First-principles data

ordered SnS1.5Se0.5 in Pm, #6, two-dimensional crystal, number of layers: 3 by HSEsol -> calculated smallest direct gap 1.634 eV
Ga1 In1 O3 in R-3, #148, (0001) surface plane, 14.1 Å thick by HSE06@PBE -> calculated smallest direct gap 3.302 eV; vs measured: bulk Ga1 In1 O3 (β-Ga2O3 type, C2/m): band gap 3.3 eV (approximate)
Ge1 Se6 Sn2 in P-31m, #162, two-dimensional crystal, number of layers: 2 by HSE06@PBE -> calculated smallest direct gap 1.147 eV
ordered Sn0.5Si0.5O2 in Cmmm, #65, (010) surface plane, 15.9 Å thick by GGA-PBE -> calculated smallest direct gap 1.807 eV